{"formula": "Hg₂S₄Si", "sg": "#121", "xc": "DD-RSH-CAM", "computed E_g^dir [eV]": 2.658}
{"formula": "CoLiSe₂", "sg": "#166", "xc": "WC", "formation energy from the elements [eV per atom]": -0.63}
{"formula": "Mg₃Se₂Te", "sg": "#71", "case": "+1% biaxial strain in the (010) plane", "xc": "GLLB-SC", "electron effective mass m* [m0]": 0.31}
{"formula": "Cd₂S₅TeZn₄", "sg": "#143", "case": "on the lattice of Mg2Zn4S5Te", "xc": "GGA-PBEsol", "electron effective mass m* [m0]": 0.15}
{"formula": "CuF₆Sb", "sg": "#225", "xc": "HSE06 hybrid DFT", "remark": "doubtful: it includes the strain energy of another functional's geometry", "formation energy from the elements [eV per atom]": -2.08}
{"formula": "Cd₈SeTe₇", "sg": "#25", "case": "on the lattice of Hg8SeTe7", "xc": "GGA-PBEsol", "modulus of rigidity (Hill average) [GPa]": 14.41, "aggregate Young's modulus Y (VRH) [GPa]": 38.59, "Poisson's ratio (Voigt–Reuss–Hill average)": 0.339, "isotropic aggregate V_P [km s⁻¹]": 3.209, "polycrystalline transverse sound velocity [km s⁻¹]": 1.583}
{"formula": "TaW7", "sg": "P4/mmm", "case": "-1% biaxial strain in the (100) plane", "xc": "PET-MAD-S 1.6 (machine-learned potential)", "E_strained − E_unstrained [meV/atom]": 4.239, "average in-plane stress (tensile positive) [GPa]": -4.275}
{"formula": "Hf₂InN", "sg": "#166", "case": "+1% uniaxial strain along [11-20]", "xc": "WC", "computed E_gap [eV]": 0.00}